Computed values

At the rev-vdW-DF2 level, NH2 on NH-precovered Ir(111) (7.8 NH/nm²) (slab area 1.03 × 10⁻¹⁴ cm² per cell) shows a shortest bond from adsorbate N to surface Ir of 2.06 Å and a N-H bond length within the adsorbate of 1.03 Å.